Simulation summary

[HSE06 on r²SCAN geometries] amorphous In-Zn oxide (In:Zn = 2:1), O atom (bonded to 4 In; 3.45 Å from the defect) at interstitial H (charge -1; as a hydroxyl; nearest metals Zn at 2.5 Å, In at 2.6 Å, In at 2.6 Å, Zn at 2.7 Å and In at 2.9 Å) (remark: such values missed their lab check; a learned potential made the glass; it may ionize in a larger cell; metals trap two of the electrons, and in HSE06 such forms are almost never as stable as charge +1; includes a lasting rearrangement of the glass; the sign means little, as η is near 1): ¹⁷O quadrupolar coupling constant C_Q = -1.53 MHz
[r2SCAN meta-GGA] amorphous In-Ga-Zn oxide (In:Ga:Zn = 2:3:1), O atom (bonded to 1 In and 2 Ga; 3.34 Å from the defect) at interstitial H (charge -1; as H on metal; nearest metals In at 1.7 Å, Zn at 2.7 Å, Zn at 2.9 Å, Ga at 3.3 Å and Ga at 3.8 Å) (remark: such values missed their lab check; a learned potential made the glass; usually not the lowest form at this charge; includes a lasting rearrangement of the glass): ¹⁷O quadrupolar coupling constant C_Q = 4.05 MHz, quadrupolar asymmetry parameter ηQ = 0.68